Computed values

We ran r2SCAN meta-GGA on a neutral Ta vacancy in Sr2Ta2O7 [Cmcm] (site 4c at 0 0.16 0.25, Ta-rich) and found that its ΔEf without atomic relaxation is 20.33 eV and its net magnetic moment change Δμ is 1 Bohr magnetons.
When a neutral oxygen vacancy in hexagonal Ba3YIr2O9 (6h position, fractional coordinates 0.51, 0.02, 0.25, under oxygen-rich conditions) is calculated with r2SCAN meta-GGA, the ΔEf without atomic relaxation is 3.65 eV and the net magnetic moment change Δμ is 1 Bohr magnetons.
When a neutral zinc vacancy in chalcopyrite ZnSiAs2 (Zn-rich limit) is calculated with r2SCAN meta-GGA, the ΔEf without atomic relaxation is 2.95 eV and the net magnetic moment change Δμ is 0.0 Bohr magnetons.
When a neutral lead vacancy in Y2Au2Pb [P4_2/mnm] (Pb-rich limit) is calculated with r2SCAN meta-GGA (remark: ends as Au on Pb's site beside a vacancy of Au), the ΔEf without atomic relaxation is 1.99 eV.
When a neutral copper vacancy in Hf3Co8Cu [R3m] (Cu-rich limit) is calculated with r2SCAN meta-GGA, the ΔEf without atomic relaxation is 1.88 eV and the net magnetic moment change Δμ is -0.6 Bohr magnetons.
When a neutral magnesium vacancy in YMg4Cu [Cmmm] (lattice site 2a (0 0 0), μ_Mg at the Mg-rich limit) is calculated with r2SCAN meta-GGA, the ΔEf without atomic relaxation is 1.12 eV and the net magnetic moment change Δμ is 0.0 Bohr magnetons.
When a neutral molybdenum vacancy in MoFe4Al3 [P4/mmm] (Mo-rich limit) is calculated with r2SCAN meta-GGA (remark: ends as Fe on Mo's site beside a vacancy of Fe), the ΔEf without atomic relaxation is 2.74 eV and the net magnetic moment change Δμ is 0.6 Bohr magnetons.
We ran r2SCAN meta-GGA on a neutral germanium vacancy in La4Mg7Ge6 [C2/m] (4i site at (0.35, 0, 0.47), Ge-rich conditions) and found that its ΔEf without atomic relaxation is 2.86 eV and its net magnetic moment change Δμ is 0.1 Bohr magnetons.
When a neutral aluminum vacancy in CuAlCr4Te8 [F-43m] (Al-rich limit) is calculated with r2SCAN+rVV10, the ΔEf without atomic relaxation is 1.74 eV.
We ran r2SCAN meta-GGA on a neutral tantalum vacancy in TaAs [I4_1md] (Ta-rich limit) and found that its ΔEf without atomic relaxation is 3.41 eV and its net magnetic moment change Δμ is 0.0 Bohr magnetons.
When a neutral B vacancy in Cs3BP2 [C2/c] (B-rich) is calculated with r2SCAN+rVV10, the ΔEf without atomic relaxation is 3.51 eV and the net magnetic moment change Δμ is 1 Bohr magnetons.
We ran r2SCAN+rVV10 on a neutral tin vacancy in Sn5Te6 [R-3m] (lattice site 3a (0 0 0), μ_Sn at the Sn-rich limit) and found that its ΔEf without atomic relaxation is 1.08 eV.
When a neutral platinum vacancy in PtAg3 [Pm-3m] (Pt-rich limit) is calculated with r2SCAN meta-GGA, the ΔEf without atomic relaxation is 0.84 eV and the net magnetic moment change Δμ is 0.0 Bohr magnetons.
When a neutral Ta vacancy in TaO2 [I41/a] (Ta-rich) is calculated with r2SCAN meta-GGA, the ΔEf without atomic relaxation is 7.04 eV.
When a neutral zirconium vacancy in Zr3Al3C5 [P6_3/mmc] (Wyckoff position 4f (1/3, 2/3, 0.6), Zr-rich conditions) is calculated with r2SCAN meta-GGA, the ΔEf without atomic relaxation is 8.32 eV and the net magnetic moment change Δμ is 0.0 Bohr magnetons.
When a neutral magnesium vacancy in NdMg2Pd9 [P4/mmm] (Mg-rich limit) is calculated with r2SCAN meta-GGA, the ΔEf without atomic relaxation is 3.21 eV and the ΔM_tot (excluding 4f moments) is 0.0 Bohr magnetons.
We ran r2SCAN meta-GGA on a neutral Mo vacancy in La6MoO12 [R-3] (Mo-rich) and found that its ΔEf without atomic relaxation is 18.38 eV and its net magnetic moment change Δμ is 2 Bohr magnetons.
We ran r2SCAN meta-GGA on a neutral P vacancy in CuP2O6 [C2/c] (site 8f at 0.19 0.01 0.2, P-rich) and found that its ΔEf without atomic relaxation is 14.50 eV and its net magnetic moment change Δμ is 3 Bohr magnetons.
We ran r2SCAN meta-GGA on a neutral Ga vacancy in LaYPd2Ga2 [P-3m1] (Ga-rich) and found that its ΔEf without atomic relaxation is 1.81 eV and its net magnetic moment change Δμ is 0.0 Bohr magnetons.
We ran r2SCAN meta-GGA on a neutral Be vacancy in Be2Sn2As3P [C2] (Be-rich) and found that its ΔEf without atomic relaxation is 2.96 eV.
When a neutral magnesium vacancy in MgCdGe2As4 [I-4] (Mg-rich limit) is calculated with r2SCAN+rVV10, the ΔEf without atomic relaxation is 3.77 eV and the net magnetic moment change Δμ is 0.0 Bohr magnetons.
When a neutral copper vacancy in SrCuO2 [Cmcm] (Cu-rich limit) is calculated with r2SCAN meta-GGA, the ΔEf without atomic relaxation is 3.25 eV and the net magnetic moment change Δμ is 1 Bohr magnetons.
We ran r2SCAN meta-GGA on a neutral niobium vacancy in CrB-type NbB (Nb-rich limit) and found that its ΔEf without atomic relaxation is 5.16 eV and its net magnetic moment change Δμ is 0.0 Bohr magnetons.
When a neutral nitrogen vacancy in BaSiN2 [Cmce] (Wyckoff position 8f (0, 0.1, 0.42), in the N-rich limit) is calculated with r2SCAN meta-GGA, the ΔEf without atomic relaxation is 4.79 eV and the net magnetic moment change Δμ is 1 Bohr magnetons.
We ran r2SCAN meta-GGA on a neutral boron vacancy in boron carbide (B13C2) (lattice site 3a (0 0 0), μ_B at the B-rich limit) and found that its ΔEf without atomic relaxation is 1.47 eV.
When a neutral lanthanum vacancy in La8PTe4S3 [R-3m] (Wyckoff 6c, x = 0, y = 0, z = 0.26, lanthanum-rich) is calculated with r2SCAN+rVV10, the ΔEf without atomic relaxation is 2.73 eV.
We ran r2SCAN meta-GGA on a neutral Ag vacancy in Ca6Ni2Ag [Immm] (site 2d at 0.5 0 0.5, Ag-rich) and found that its ΔEf without atomic relaxation is 0.89 eV and its net magnetic moment change Δμ is 0.0 Bohr magnetons.
When a neutral oxygen vacancy in CaCu2O3 [Pmmn] (lattice site 4e, (x, y, z) = (0.25, 0.08, 0.59), at the O-rich chemical potential) is calculated with r2SCAN meta-GGA, the ΔEf without atomic relaxation is 3.23 eV and the net magnetic moment change Δμ is 0.0 Bohr magnetons.
When a neutral carbon vacancy in rocksalt NbC [Fm-3m] (C-rich limit) is calculated with r2SCAN meta-GGA, the ΔEf without atomic relaxation is 0.73 eV and the net magnetic moment change Δμ is 0.0 Bohr magnetons.
When a neutral titanium vacancy in TiO(SO4) [C2/c] (lattice site 4e, (x, y, z) = (0, 0.09, 0.25), at the Ti-rich chemical potential) is calculated with r2SCAN meta-GGA, the ΔEf without atomic relaxation is 17.78 eV and the net magnetic moment change Δμ is 2 Bohr magnetons.
When a neutral oxygen vacancy in Ge3Si2O(PO4)6 [P-31c] (12i site at (0.14, 0.47, 0.31), O-rich conditions) is calculated with r2SCAN meta-GGA, the ΔEf without atomic relaxation is 5.16 eV and the net magnetic moment change Δμ is 0.0 Bohr magnetons.
We ran r2SCAN+rVV10 on a neutral sulfur vacancy in cinnabar (HgS) [P3_221] (S-rich limit) and found that its ΔEf without atomic relaxation is 2.57 eV and its net magnetic moment change Δμ is 0.0 Bohr magnetons.